the gas-phase ligand exchange SiCl(CH3)3 + GeH4 → SiHCl(CH3)2 + GeH3CH3 by PBE0-D3(BJ)//ωB97X-D3(BJ) (remark: not checked against measurements) => heat of reaction ΔH at 298 K 25.2 kJ mol⁻¹
the gas-phase reaction CH3C(CH3)NCHCH2 → CH3C(CH3)N + CH2CH by CCSD(T)//PBE0-D3(BJ) (remark: not checked against measurements) => ΔH_rxn at 298 K 362.7 kJ mol⁻¹
the gas-phase reaction cyclo[C(CHCHO)CHCHCHCH] → cyclo[C(CHCO)CHCHCHCH] + H by PBE0-D3(BJ) => ΔH_rxn at 298 K 289.7 kJ mol⁻¹, ΔS at 298 K and 1 bar 119 J/(mol K)
AlH(CH3)2 + SiH(CH3)3 → AlH2(CH3) + Si(CH3)4 (gas-phase ligand exchange) by PBE0-D3(BJ)//ωB97X-D3(BJ) (remark: not checked against measurements) => heat of reaction ΔH at 298 K -1.8 kJ mol⁻¹